Relaxed structures from a DFT study of P on Al's site in Ga7AlAs8 (F-43m)

They can include metastable forms and reference structures, such as a clean host or a free molecule. Learned potentials proposed many of the starting structures, and made any amorphous part.

A periodic cell (Al7As64Ga56P, charge +1, atomic moments summing to 0.6 μB), relaxed in r2SCAN with forces of up to 0.13 eV/Å left:
128
Lattice="-11.3396 0 11.3396 0 11.3396 11.3396 -11.3396 11.3396 0" pbc="T T T"
Ga -0.003 0.003 0.001
Ga -2.839 2.84 0.001
Ga -5.671 5.667 0.015
Ga -8.505 8.507 0.007
As -1.419 1.42 1.416
As -4.253 4.25 1.424
As -7.089 7.088 1.421
As -9.925 9.928 1.42
Ga -2.838 0.004 2.836
Ga -5.675 2.836 2.84
Ga -0.004 2.839 2.835
Ga -8.501 5.664 2.838
Ga -2.838 5.672 2.839
Ga -11.337 8.504 2.839
Ga -5.666 8.501 2.837
Ga -8.502 11.34 2.839
As -12.762 9.921 4.249
As -9.92 12.764 4.249
As -4.253 1.42 4.253
As -1.423 4.25 4.253
As -7.085 4.255 4.256
As -9.919 7.087 4.252
As -4.255 7.086 4.254
As -7.089 9.918 4.252
Ga -5.67 0.011 5.671
Ga -8.5 2.836 5.666
Ga -2.84 2.837 5.675
Ga -11.323 5.665 5.669
Al -5.67 5.671 5.668
Ga -0.014 5.667 5.671
Ga -14.161 8.513 5.699
Ga -8.502 8.501 5.674
Ga -2.837 8.501 5.666
Al -11.338 11.34 5.671
Ga -5.668 11.324 5.668
Ga -8.515 14.162 5.706
As -7.089 1.418 7.089
As -9.917 4.249 7.089
As -4.257 4.256 7.083
As -12.738 7.086 7.086
As -7.084 7.084 7.084
As -1.421 7.087 7.089
As -15.597 9.928 7.087
As -9.923 9.921 7.083
As -4.252 9.917 7.088
As -7.091 12.737 7.088
As -12.758 12.754 7.081
As -9.935 15.592 7.093
Ga -8.508 0.006 8.506
Ga -11.343 2.84 8.503
Ga -5.666 2.836 8.499
Ga -14.173 5.709 8.506
Ga -8.501 5.672 8.501
Ga -2.839 5.664 8.5
Ga -16.991 8.52 8.525
Ga -11.328 8.509 8.512
Ga -5.674 8.501 8.502
Ga -0.008 8.508 8.505
Ga -14.171 11.344 8.507
Ga -8.513 11.326 8.514
Ga -2.842 11.342 8.5
Ga -11.35 14.164 8.509
Ga -5.713 14.167 8.511
Ga -8.528 16.988 8.529
As -9.928 1.422 9.925
As -7.089 4.249 9.917
As -12.77 4.255 9.913
As -15.597 7.089 9.938
As -9.921 7.08 9.923
As -4.252 7.087 9.918
As -18.435 9.928 9.926
As -12.757 9.921 9.92
As -7.083 9.92 9.923
As -1.422 9.93 9.923
As -15.6 12.752 9.919
As -9.924 12.754 9.925
As -4.253 12.768 9.915
As -12.756 15.596 9.919
As -7.094 15.593 9.938
As -9.931 18.437 9.929
Ga -8.506 2.839 11.339
Al -11.343 5.673 11.338
Ga -5.668 5.665 11.324
Ga -14.166 8.509 11.348
Ga -8.509 8.508 11.331
Ga -2.839 8.505 11.336
Al -17.007 11.341 11.343
Ga -11.338 11.334 11.339
Al -5.672 11.341 11.336
Ga -14.165 14.161 11.321
Al -11.342 17.007 11.342
Ga -8.51 14.163 11.351
As -7.085 7.083 12.742
As -15.585 15.585 12.737
As -9.918 4.253 12.764
As -12.757 7.082 12.759
As -15.596 9.919 12.756
As -9.919 9.92 12.758
As -4.25 9.921 12.76
As -18.43 12.762 12.76
As -12.753 12.754 12.753
As -7.081 12.753 12.759
As -9.92 15.596 12.756
As -12.759 18.432 12.757
Ga -8.509 5.7 14.17
Ga -11.345 8.508 14.169
Ga -5.697 8.511 14.162
Ga -14.161 11.322 14.162
Ga -8.505 11.341 14.172
Ga -16.97 14.157 14.159
Ga -11.32 14.16 14.165
Ga -14.154 16.973 14.154
As -9.934 7.086 15.597
As -12.755 9.918 15.596
As -7.085 9.926 15.599
As -15.587 12.733 15.585
As -9.917 12.751 15.599
As -18.414 15.581 15.595
As -12.735 15.586 15.583
As -15.57 18.425 15.573
Ga -8.523 8.518 16.993
Al -11.345 11.343 17.007
Ga -14.163 14.162 16.963
P -17.003 17.003 17.003
As -9.928 9.928 18.434
As -12.765 12.766 18.427
As -15.601 15.59 18.408
As -18.456 18.445 18.46

A periodic cell (Al7As64Ga56P, charge -1, atomic moments summing to 0.5 μB), relaxed in r2SCAN:
128
Lattice="-11.3396 0 11.3396 0 11.3396 11.3396 -11.3396 11.3396 0" pbc="T T T"
As -1.413 1.429 1.408
As -4.246 4.257 1.408
As -7.084 7.091 1.407
As -9.917 9.93 1.41
Ga -5.663 2.836 2.828
Ga -8.504 5.675 2.83
As -4.247 1.415 4.243
As -7.082 4.255 4.246
As -1.411 4.257 4.243
As -9.928 7.092 4.243
As -4.251 7.087 4.248
As -12.769 9.916 4.249
As -7.085 9.925 4.243
As -9.956 12.726 4.247
Ga -8.521 14.148 5.644
Ga -2.832 2.836 5.66
Al -5.668 5.671 5.664
Ga -8.505 8.504 5.662
Al -11.36 11.318 5.662
As -12.767 7.116 7.05
As -7.08 1.419 7.076
As -9.92 4.26 7.077
As -4.25 4.256 7.079
As -7.083 7.088 7.08
As -1.41 7.091 7.08
As -15.561 9.917 7.053
As -9.925 9.918 7.081
As -4.246 9.925 7.081
As -12.754 12.759 7.078
As -7.086 12.756 7.082
As -9.911 15.595 7.078
Ga -8.504 0.01 8.499
Ga -5.666 2.837 8.499
Ga -14.158 5.7 8.478
Ga -8.505 5.675 8.501
Ga -2.834 5.676 8.5
Ga -16.986 8.544 8.493
Ga -11.342 8.496 8.492
Ga -5.665 8.505 8.501
Ga -14.175 11.34 8.49
Ga -8.497 11.33 8.494
Ga -5.65 14.149 8.519
Ga -11.334 14.182 8.491
As -9.923 1.431 9.916
As -12.762 4.263 9.911
As -7.081 4.26 9.917
As -15.591 7.093 9.908
As -9.925 7.085 9.923
As -4.248 7.092 9.924
As -18.425 9.936 9.918
As -12.753 9.923 9.913
As -7.084 9.918 9.922
As -1.414 9.931 9.911
As -15.591 12.757 9.918
As -9.914 12.759 9.91
As -12.753 15.597 9.914
As -7.083 15.595 9.909
As -9.949 18.431 9.944
As -4.251 12.726 9.952
Ga -11.337 0.009 11.332
Ga -8.501 2.845 11.337
Al -11.339 5.664 11.333
Ga -14.17 8.502 11.329
Ga -8.493 8.495 11.34
Ga -2.827 8.518 11.344
Al -17.013 11.345 11.335
Ga -11.331 11.34 11.329
Ga -14.172 14.184 11.333
Ga -8.495 14.181 11.332
Ga -17.006 17.01 11.347
Al -5.667 11.318 11.355
Al -11.356 17.016 11.352
As -12.749 7.087 12.747
As -15.589 9.924 12.743
As -18.421 12.764 12.748
As -12.75 12.757 12.747
As -9.918 15.597 12.749
As -9.917 4.261 12.755
As -7.052 7.115 12.764
As -9.915 9.921 12.751
As -4.252 9.916 12.764
As -7.082 12.758 12.751
As -15.557 15.622 12.758
As -12.763 18.428 12.757
Ga -16.972 14.182 14.139
Ga -11.331 2.835 14.166
Ga -14.168 5.675 14.165
Ga -8.483 5.697 14.152
Ga -17.003 8.508 14.165
Ga -11.33 8.501 14.168
Ga -19.846 11.35 14.169
Ga -14.166 11.334 14.164
Ga -8.494 11.339 14.171
Ga -2.824 11.335 14.159
Ga -11.336 14.182 14.168
Ga -14.237 17.123 14.235
Ga -16.899 19.78 14.237
Ga -11.35 19.856 14.162
As -18.467 15.529 15.534
As -9.909 7.09 15.589
As -12.746 9.923 15.585
As -7.057 9.917 15.558
As -15.583 12.754 15.578
As -9.922 12.756 15.588
As -12.761 15.622 15.552
As -15.745 18.274 15.74
Ga -14.241 19.778 16.894
Ga -14.168 8.508 17
Ga -8.495 8.543 16.984
Ga -17.009 11.342 17.006
Al -11.34 11.346 17.009
Ga -14.147 14.185 16.966
Ga -8.503 14.176 17.002
Ga -22.67 17.008 17.006
Ga -11.351 17.011 17.003
Ga -17.005 22.67 17.002
P -17.632 16.384 17.626
As -9.923 9.936 18.42
As -12.755 12.766 18.414
As -15.544 15.532 18.463
As -18.479 18.51 18.479
Ga -11.333 8.512 19.843
Ga -14.173 11.351 19.841
Ga -11.344 14.186 19.835
Ga -19.855 17.037 19.853
Ga -14.172 14.175 22.665
Ga -17.009 17.008 22.667
Ga -19.847 19.85 22.669

A periodic cell (Al3As32Ga28P), relaxed in r2SCAN with forces of up to 0.12 eV/Å left:
64
Lattice="0 11.3396 0 -11.3396 0 0 0 0 11.3396" pbc="T T T"
Al -5.651 -0.001 0.013
Al 0.001 5.686 0.013
As -7.055 1.459 1.417
As -1.379 1.453 1.397
As -9.879 4.282 1.417
As -4.196 4.311 1.394
As -7.027 7.142 1.395
As -1.399 7.123 1.41
As -4.214 9.938 1.41
As -9.884 9.957 1.398
Ga -8.475 0.031 2.823
Ga -2.79 0.021 2.805
Ga -11.307 2.862 2.823
Ga -5.58 2.876 2.8
Ga -8.462 5.757 2.8
Ga -11.318 8.548 2.805
Ga -2.862 5.787 2.872
Ga -5.551 8.476 2.872
As -9.931 1.407 4.241
As -4.218 1.432 4.23
As -7.086 4.251 4.247
As -1.385 4.311 4.205
As -9.905 7.121 4.23
As -1.401 9.937 4.23
As -7.027 9.953 4.205
As -4.366 6.972 4.374
Ga -2.785 2.873 5.593
Ga -2.865 8.473 5.562
Ga -8.464 8.552 5.593
Ga -5.648 0.021 5.659
Ga -8.522 2.816 5.658
Ga -11.317 5.69 5.658
Al -0.001 11.337 5.664
P -6.369 4.969 6.383
As -1.382 7.146 7.04
As -4.192 9.956 7.04
As -7.06 1.432 7.076
As -1.402 1.459 7.07
As -9.906 4.277 7.076
As -4.23 4.255 7.097
As -7.082 7.108 7.098
As -9.879 9.936 7.07
Ga -8.474 0.02 8.491
Ga -2.806 0.03 8.492
Ga -5.639 2.818 8.533
Ga -11.317 2.862 8.491
Ga -8.52 5.698 8.534
Ga -2.781 5.758 8.479
Ga -11.306 8.53 8.491
Ga -5.579 8.557 8.479
As -9.891 1.445 9.908
As -4.225 1.409 9.945
As -7.062 4.275 9.917
As -1.403 4.28 9.895
As -9.929 7.112 9.945
As -4.218 7.12 9.917
As -7.057 9.935 9.895
As -1.378 9.958 9.898
Ga -11.307 0.029 11.325
Ga -8.474 2.863 11.334
Ga -2.807 2.86 11.325
Ga -5.648 5.69 11.326
Ga -8.477 8.53 11.325
Ga -2.79 8.547 11.324

A periodic cell (Al3As32Ga28P, charge +1, atomic moments summing to 0.5 μB), relaxed in r2SCAN:
64
Lattice="0 11.3396 0 -11.3396 0 0 0 0 11.3396" pbc="T T T"
Al -0.016 5.656 0.015
Ga -2.829 8.505 0.011
Ga -11.336 11.337 0.002
Al -5.68 11.323 0.015
As -7.094 1.413 1.413
As -1.418 1.41 1.416
As -9.919 4.246 1.414
As -4.254 4.241 1.403
As -7.094 7.083 1.399
As -1.44 7.078 1.445
As -9.928 9.916 1.423
As -4.258 9.895 1.444
Ga -8.513 0.005 2.829
Ga -11.326 2.819 2.827
Ga -5.644 2.804 2.809
Ga -2.844 5.613 2.847
Ga -8.515 5.689 2.813
Ga -5.726 8.49 2.849
Ga -0.005 8.501 2.838
Ga -2.829 11.328 2.833
As -7.079 4.24 4.199
As -9.926 1.407 4.261
As -4.247 1.407 4.252
As -1.392 4.242 4.25
As -4.308 7.024 4.315
As -9.92 7.086 4.253
As -7.094 9.94 4.256
As -1.44 9.894 4.26
Ga -2.811 2.823 5.637
Ga -5.668 0.004 5.672
Ga -8.504 2.833 5.676
P -5.702 5.636 5.703
Ga -11.33 5.67 5.669
Ga -8.515 8.527 5.65
Ga -2.844 8.492 5.726
Al -0.016 11.324 5.683
As -7.084 1.42 7.084
As -1.418 1.422 7.091
As -9.915 4.256 7.083
As -4.212 4.266 7.073
As -7.08 7.14 7.099
As -1.392 7.089 7.097
As -9.919 9.925 7.093
As -4.255 9.936 7.098
Ga -8.505 0.005 8.507
Ga -2.83 0.008 8.511
Ga -11.335 2.837 8.502
Ga -5.679 2.836 8.504
Ga -8.504 5.663 8.506
Ga -2.811 5.701 8.516
Ga -11.326 8.513 8.519
Ga -5.645 8.529 8.534
As -9.926 1.417 9.922
As -4.258 1.412 9.927
As -1.418 4.248 9.917
As -7.084 4.255 9.919
As -9.927 7.079 9.932
As -4.247 7.088 9.932
As -7.094 9.925 9.926
As -1.418 9.923 9.929
Ga -8.505 2.832 11.334
Ga -2.83 2.828 11.33
Ga -5.667 5.667 11.335
Ga -8.513 8.51 11.334

A periodic cell (Al3As32Ga28P, charge -1, net moment 1 μB), relaxed in HSE06:
64
Lattice="0 11.3396 0 -11.3396 0 0 0 0 11.3396" pbc="T T T"
Al -0.002 5.684 0.017
Al -5.653 11.335 0.017
As -7.057 1.449 1.401
As -1.387 1.448 1.401
As -9.889 4.28 1.401
As -4.194 4.306 1.406
As -7.032 7.143 1.406
As -1.407 7.109 1.421
As -4.228 9.931 1.421
As -9.89 9.951 1.401
Ga -8.476 0.031 2.824
Ga -2.801 0.018 2.815
Ga -11.307 2.861 2.824
Ga -5.61 2.867 2.797
Ga -8.47 5.728 2.797
Ga -11.319 8.536 2.815
Ga -2.881 5.795 2.894
Ga -5.542 8.457 2.894
As -9.934 1.403 4.247
As -4.222 1.439 4.237
As -7.103 4.235 4.184
As -1.392 4.305 4.208
As -9.898 7.115 4.237
As -7.032 9.945 4.208
As -1.407 9.93 4.242
As -4.393 6.945 4.407
Ga -8.498 2.84 5.63
Ga -2.781 2.866 5.624
Ga -2.881 8.457 5.557
Ga -8.472 8.557 5.624
Ga -5.647 0.017 5.661
Ga -11.321 5.69 5.661
Al -0.003 11.334 5.668
P -6.278 5.059 6.292
As -1.393 7.143 7.046
As -4.195 9.945 7.046
As -1.386 1.448 7.072
As -7.052 1.452 7.066
As -4.167 4.234 7.116
As -9.885 4.286 7.067
As -7.103 7.17 7.115
As -9.89 9.951 7.072
Ga -8.466 0.032 8.48
Ga -2.81 0.03 8.49
Ga -5.615 2.841 8.51
Ga -11.305 2.872 8.48
Ga -8.497 5.724 8.51
Ga -2.782 5.727 8.485
Ga -11.308 8.527 8.49
Ga -5.611 8.556 8.484
As -4.233 1.404 9.947
As -9.887 1.45 9.902
As -7.052 4.286 9.898
As -1.386 4.28 9.904
As -9.934 7.105 9.947
As -4.223 7.115 9.912
As -7.058 9.951 9.904
As -1.387 9.951 9.904
Ga -11.307 0.031 11.321
Ga -8.465 2.873 11.319
Ga -2.81 2.861 11.321
Ga -5.647 5.69 11.334
Ga -8.477 8.527 11.321
Ga -2.801 8.536 11.333

A periodic cell (Al3As32Ga28P, charge +2), relaxed in DD-RSH-CAM with forces of up to 0.11 eV/Å left:
64
Lattice="0 11.3396 0 -11.3396 0 0 0 0 11.3396" pbc="T T T"
Ga -8.516 2.82 0.012
Ga 0 11.337 -0.001
As -7.078 1.428 1.429
As -1.409 1.421 1.41
As -9.906 4.259 1.43
As -4.244 4.253 1.393
As -7.084 7.091 1.393
As -1.416 7.087 1.415
As -9.916 9.927 1.41
As -4.248 9.919 1.416
Ga -8.508 0.01 2.827
Ga -11.326 2.828 2.826
Ga -5.609 2.832 2.825
Ga -2.821 5.62 2.821
Ga -8.5 5.724 2.829
Ga -11.338 8.514 2.82
Ga -5.717 8.515 2.819
Ga -2.822 11.338 2.821
As -4.247 1.397 4.246
As -1.394 4.254 4.244
As -9.939 7.088 4.245
As -7.082 9.942 4.245
As -1.417 9.919 4.247
As -9.911 1.425 4.258
As -7.042 4.291 4.301
As -4.288 7.048 4.288
Ga -2.828 2.834 5.609
Ga -8.502 8.507 5.608
Ga -5.668 0.002 5.668
Ga -8.512 2.824 5.727
Ga -11.334 5.668 5.668
P -5.661 5.676 5.659
Ga -2.82 8.516 5.715
Al -11.338 11.337 5.679
As -4.302 4.291 7.042
As -7.044 7.035 7.043
As -7.093 1.391 7.092
As -1.43 1.429 7.076
As -9.945 4.242 7.093
As -1.395 7.091 7.083
As -9.906 9.905 7.076
As -4.245 9.942 7.082
Ga -2.826 0.01 8.508
Ga -5.728 2.824 8.511
Ga -0.013 2.82 8.514
Ga -8.513 5.608 8.512
Ga -2.828 5.725 8.501
Ga -11.326 8.51 8.508
Ga -5.61 8.507 8.501
Ga -8.515 11.324 8.514
As -9.926 1.409 9.925
As -4.258 1.425 9.911
As -7.093 4.242 9.945
As -1.43 4.258 9.905
As -9.911 7.079 9.91
As -4.247 7.088 9.938
As -7.078 9.906 9.905
As -1.41 9.926 9.915
Ga -2.826 2.827 11.325
Al -11.337 5.655 11.336
Ga -5.669 5.668 11.334
Ga -8.509 8.511 11.325
Ga -2.822 8.514 11.337
Al -5.68 11.337 11.337

A periodic cell (Al3As32Ga28P), relaxed in DD-RSH-CAM:
64
Lattice="0 11.3396 0 -11.3396 0 0 0 0 11.3396" pbc="T T T"
Al -0.022 5.663 0.022
Ga -2.839 8.496 0.021
Al -5.673 11.313 0.023
As -7.09 1.409 1.381
As -1.422 1.397 1.422
As -9.928 4.246 1.381
As -4.241 4.241 1.381
As -7.095 7.094 1.382
As -9.94 9.914 1.421
As -1.458 7.057 1.456
As -4.278 9.877 1.456
Ga -8.519 0.016 2.813
Ga -11.319 2.816 2.814
Ga -5.653 2.806 2.773
Ga -8.53 5.682 2.774
Ga -0.022 8.494 2.84
Ga -2.842 11.313 2.84
Ga -2.883 5.612 2.883
Ga -5.725 8.454 2.883
As -7.08 4.255 4.104
As -4.241 1.427 4.241
As -1.381 4.239 4.241
As -9.91 7.095 4.24
As -7.097 9.955 4.242
As -9.931 1.402 4.266
As -1.459 9.877 4.275
As -4.38 6.957 4.377
Ga -8.472 2.865 5.616
Ga -5.657 0.015 5.658
Ga -2.774 2.806 5.654
Ga -11.321 5.678 5.659
Ga -2.884 8.452 5.722
Ga -8.53 8.56 5.654
Al -0.024 11.312 5.671
P -5.776 5.559 5.776
As -1.38 1.409 7.089
As -7.063 1.452 7.061
As -9.883 4.273 7.061
As -4.107 4.253 7.081
As -1.383 7.095 7.095
As -7.082 7.229 7.081
As -9.927 9.956 7.089
As -4.241 9.952 7.096
Ga -8.483 0.033 8.484
Ga -2.813 0.017 8.517
Ga -11.303 2.853 8.484
Ga -5.619 2.862 8.471
Ga -8.472 5.718 8.472
Ga -2.775 5.682 8.529
Ga -11.319 8.522 8.516
Ga -5.654 8.56 8.53
As -9.912 1.424 9.91
As -4.266 1.403 9.931
As -1.383 4.247 9.928
As -7.063 4.272 9.882
As -9.932 7.071 9.931
As -4.24 7.095 9.911
As -1.421 9.915 9.937
As -7.089 9.954 9.928
Ga -11.333 0.004 11.333
Ga -2.815 2.817 11.319
Ga -8.485 2.851 11.301
Ga -5.659 5.677 11.319
Ga -8.518 8.522 11.32

A periodic cell (Al3As32Ga28P, charge -1, net moment 1 μB), relaxed in DD-RSH-CAM:
64
Lattice="0 11.3396 0 -11.3396 0 0 0 0 11.3396" pbc="T T T"
Al -0.005 5.683 0.02
Al -5.655 11.332 0.02
As -7.054 1.448 1.398
As -1.386 1.448 1.4
As -9.889 4.284 1.399
As -4.191 4.307 1.405
As -7.03 7.147 1.405
As -1.408 7.105 1.422
As -4.232 9.929 1.422
As -9.889 9.952 1.4
Ga -8.476 0.033 2.823
Ga -2.801 0.018 2.815
Ga -11.305 2.861 2.823
Ga -5.607 2.869 2.796
Ga -8.468 5.731 2.796
Ga -11.319 8.537 2.815
Ga -2.888 5.797 2.901
Ga -5.54 8.449 2.901
As -4.222 1.439 4.237
As -7.096 4.242 4.186
As -1.391 4.307 4.204
As -9.898 7.115 4.237
As -7.03 9.946 4.204
As -1.409 9.928 4.246
As -9.939 1.399 4.253
As -4.413 6.925 4.427
Ga -8.496 2.841 5.628
Ga -2.78 2.868 5.621
Ga -2.888 8.449 5.555
Ga -8.47 8.558 5.621
Ga -5.648 0.017 5.661
Ga -11.321 5.69 5.661
Al -0.006 11.331 5.67
P -6.283 5.054 6.297
As -1.392 7.146 7.044
As -4.192 9.946 7.044
As -1.384 1.447 7.069
As -7.051 1.454 7.065
As -4.169 4.241 7.109
As -9.883 4.287 7.066
As -7.096 7.168 7.108
As -9.89 9.953 7.069
Ga -8.465 0.033 8.479
Ga -2.81 0.032 8.49
Ga -5.613 2.842 8.508
Ga -11.304 2.873 8.479
Ga -8.495 5.726 8.508
Ga -2.781 5.73 8.483
Ga -11.306 8.528 8.49
Ga -5.608 8.557 8.482
As -9.887 1.451 9.901
As -7.051 4.287 9.896
As -1.384 4.283 9.904
As -4.223 7.114 9.912
As -7.054 9.953 9.905
As -1.387 9.952 9.903
As -4.238 1.399 9.951
As -9.938 7.1 9.951
Ga -11.307 0.031 11.321
Ga -8.464 2.874 11.318
Ga -2.81 2.861 11.319
Ga -5.647 5.69 11.334
Ga -8.477 8.528 11.319
Ga -2.801 8.536 11.332

A periodic cell (Al3As32Ga28P, charge -2), relaxed in DD-RSH-CAM with forces of up to 0.13 eV/Å left:
64
Lattice="0 11.3396 0 -11.3396 0 0 0 0 11.3396" pbc="T T T"
Ga -0.007 0.016 0.006
Ga -2.85 8.518 0.043
As -9.978 4.224 1.344
As -7.07 1.38 1.368
As -1.448 1.395 1.448
As -4.258 4.245 1.404
As -7.135 7.091 1.393
As -1.418 7.063 1.417
As -9.943 9.928 1.431
As -4.296 9.887 1.485
Ga -8.677 5.716 2.739
Ga -8.501 0.009 2.83
Ga 0 2.824 2.84
Ga -5.72 2.863 2.812
Ga -0.044 8.518 2.849
Ga -2.888 0.001 2.889
Ga -2.863 5.643 2.862
Ga -5.753 8.44 2.906
As -7.213 4.331 4.015
As -9.923 1.407 4.266
As -4.277 1.487 4.277
As -1.406 4.245 4.258
As -4.308 6.976 4.303
As -9.942 7.148 4.278
As -7.129 9.921 4.286
As -1.487 9.885 4.296
P -5.218 4.987 5.209
Ga -8.473 2.917 5.597
Ga -5.661 0.006 5.66
Ga -2.818 2.867 5.722
Ga -11.333 5.676 5.669
Al -11.335 11.29 5.669
Ga -8.434 8.435 5.789
Ga -2.91 8.436 5.752
As -6.873 6.926 6.871
As -1.371 1.383 7.067
As -7.051 1.496 7.051
As -9.882 4.292 7.086
As -1.395 7.089 7.134
As -9.891 9.94 7.086
As -4.286 9.921 7.129
As -4.021 4.335 7.214
Ga -8.407 5.795 8.407
Ga -5.789 8.433 8.432
Ga -2.829 0.009 8.5
Ga -8.475 0.055 8.475
Ga -11.31 2.842 8.47
Ga -5.596 2.916 8.473
Ga -11.316 8.538 8.516
Ga -2.739 5.711 8.678
As -9.917 1.427 9.917
As -4.266 1.406 9.923
As -7.086 4.291 9.883
As -9.904 7.084 9.903
As -4.277 7.147 9.941
As -7.085 9.938 9.889
As -1.43 9.927 9.942
As -1.34 4.223 9.979
Ga -8.471 2.843 11.31
Ga -2.838 2.824 11.338
Al -11.328 5.683 11.329
Ga -5.669 5.676 11.332
Ga -8.518 8.539 11.314
Al -5.67 11.289 11.333

A periodic cell (Al3As32Ga28P, charge +1, net moment 1 μB), relaxed in HSE06 with forces of up to 0.12 eV/Å left:
64
Lattice="0 11.3396 0 -11.3396 0 0 0 0 11.3396" pbc="T T T"
Ga -5.677 5.673 0.001
Al -0.014 5.659 0.014
Ga -2.837 8.505 0.013
Al -5.688 11.328 0.013
Ga -0.004 11.338 0.003
As -7.093 1.424 1.418
As -1.425 1.408 1.425
As -9.925 4.242 1.406
As -4.253 4.247 1.398
As -7.106 7.094 1.398
As -1.445 7.078 1.444
As -9.933 9.919 1.421
As -4.262 9.905 1.44
Ga -8.516 0.01 2.826
Ga -11.334 2.825 2.828
Ga -5.647 2.826 2.813
Ga -8.539 5.699 2.799
Ga -5.725 8.497 2.843
Ga -0.014 8.505 2.836
Ga -2.844 11.337 2.843
Ga -2.855 5.622 2.854
As -7.1 4.267 4.191
As -9.929 1.409 4.26
As -4.26 1.42 4.259
As -1.399 4.247 4.252
As -4.325 7.033 4.323
As -9.934 7.086 4.252
As -7.095 9.942 4.252
As -1.441 9.904 4.261
Ga -2.814 2.826 5.647
Ga -8.521 8.526 5.634
Ga -5.676 0.009 5.675
Ga -8.507 2.838 5.677
P -5.713 5.634 5.712
Ga -0.002 5.673 5.676
Ga -2.845 8.496 5.724
Al -0.014 11.328 5.687
As -7.087 1.427 7.087
As -1.419 1.424 7.092
As -9.921 4.256 7.083
As -4.191 4.266 7.1
As -7.064 7.126 7.063
As -1.399 7.094 7.106
As -9.914 9.925 7.088
As -4.253 9.942 7.094
Ga -8.505 0.004 8.504
Ga -2.826 0.009 8.515
Ga -11.334 2.83 8.504
Ga -5.678 2.838 8.507
Ga -8.499 5.656 8.498
Ga -2.8 5.698 8.538
Ga -11.324 8.517 8.516
Ga -5.634 8.526 8.52
As -9.926 1.413 9.925
As -4.26 1.409 9.929
As -1.406 4.242 9.924
As -7.084 4.256 9.92
As -9.925 7.076 9.924
As -4.252 7.086 9.933
As -7.089 9.925 9.913
As -1.422 9.919 9.932
Ga -8.505 2.83 11.333
Ga -2.828 2.825 11.333
Ga -8.517 8.517 11.323

A periodic cell (Al3As32Ga28P, charge +1, net moment 1 μB), relaxed in DD-RSH-CAM with forces of up to 0.11 eV/Å left:
64
Lattice="0 11.3396 0 -11.3396 0 0 0 0 11.3396" pbc="T T T"
Ga -5.667 5.662 0.001
Al -0.013 5.652 0.013
Ga -2.834 8.503 0.012
Al -5.682 11.325 0.013
Ga -0.002 11.335 0.004
As -7.095 1.413 1.405
As -1.42 1.408 1.421
As -4.245 4.235 1.398
As -9.919 4.251 1.416
As -7.092 7.087 1.399
As -1.432 7.076 1.437
As -9.93 9.915 1.424
As -4.264 9.898 1.441
Ga -8.514 0.005 2.829
Ga -11.329 2.824 2.826
Ga -5.64 2.803 2.802
Ga -2.843 5.616 2.844
Ga -8.512 5.693 2.814
Ga -0.001 8.496 2.843
Ga -2.834 11.326 2.836
Ga -5.716 8.485 2.854
As -7.067 4.247 4.198
As -9.932 1.408 4.264
As -4.253 1.406 4.253
As -1.397 4.246 4.252
As -4.311 7.011 4.327
As -9.92 7.08 4.259
As -7.092 9.94 4.252
As -1.433 9.901 4.263
Ga -2.815 2.821 5.635
Ga -8.513 8.524 5.646
Ga -8.501 2.834 5.678
P -5.707 5.628 5.711
Ga -11.331 5.664 5.675
Ga -2.844 8.494 5.722
Ga -5.667 11.338 5.676
Al -0.013 11.325 5.687
As -7.084 1.418 7.084
As -1.413 1.423 7.085
As -9.913 4.252 7.087
As -4.22 4.281 7.058
As -7.068 7.141 7.092
As -1.397 7.087 7.093
As -9.919 9.923 7.088
As -4.245 9.94 7.104
Ga -8.511 0.005 8.505
Ga -2.824 0.015 8.515
Ga -11.336 2.834 8.505
Ga -5.684 2.842 8.497
Ga -8.501 5.661 8.506
Ga -2.815 5.705 8.518
Ga -11.33 8.512 8.515
Ga -5.641 8.537 8.536
As -9.928 1.414 9.925
As -4.268 1.412 9.926
As -7.084 4.255 9.921
As -1.413 4.253 9.915
As -9.933 7.076 9.932
As -4.253 7.086 9.934
As -7.095 9.934 9.925
As -1.42 9.918 9.931
Ga -8.51 2.834 11.334
Ga -2.824 2.823 11.323
Ga -8.514 8.51 11.334

A periodic cell (Al3As32Ga28P, charge +2), relaxed in HSE06:
64
Lattice="0 11.3396 0 -11.3396 0 0 0 0 11.3396" pbc="T T T"
Ga -8.513 2.822 0.009
As -7.083 1.43 1.43
As -1.411 1.419 1.41
As -9.906 4.252 1.429
As -4.246 4.253 1.396
As -7.083 7.091 1.396
As -1.422 7.092 1.421
As -9.916 9.925 1.41
As -4.243 9.914 1.42
Ga -8.509 0.01 2.826
Ga -11.327 2.827 2.825
Ga -5.611 2.829 2.822
Ga -2.819 5.618 2.818
Ga -8.507 5.725 2.821
Ga -11.337 8.513 2.821
Ga -5.717 8.518 2.817
Ga -2.822 11.337 2.822
As -4.247 1.401 4.246
As -1.396 4.252 4.245
As -9.934 7.089 4.247
As -7.084 9.939 4.245
As -1.421 9.913 4.243
As -9.909 1.428 4.254
As -7.044 4.294 4.298
As -4.29 7.046 4.288
Ga -2.824 2.829 5.61
Ga -8.506 8.513 5.611
Ga -5.668 0.002 5.666
Ga -8.513 2.822 5.726
Ga -11.334 5.669 5.667
P -5.661 5.672 5.661
Ga -2.819 8.517 5.717
Al 0.001 11.337 5.676
As -4.299 4.292 7.045
As -7.043 7.035 7.042
As -7.092 1.395 7.091
As -1.431 1.431 7.082
As -9.94 4.245 7.091
As -1.396 7.09 7.082
As -9.906 9.905 7.083
As -4.246 9.939 7.082
Ga -2.827 0.009 8.508
Ga -5.727 2.821 8.514
Ga -0.01 2.822 8.512
Ga -8.514 5.61 8.514
Ga -2.822 5.725 8.506
Ga -11.327 8.51 8.508
Ga -5.612 8.512 8.505
Ga -8.514 11.325 8.513
As -9.925 1.411 9.924
As -4.253 1.427 9.908
As -7.091 4.244 9.94
As -1.43 4.252 9.905
As -9.91 7.082 9.908
As -4.248 7.089 9.934
As -7.083 9.904 9.905
As -1.411 9.926 9.916
Ga -2.827 2.828 11.326
Ga -5.668 5.669 11.333
Al 0.001 5.659 11.338
Ga -8.509 8.509 11.326
Ga -2.822 8.513 11.336
Ga -11.338 11.337 11.338
Al -5.677 11.337 11.337
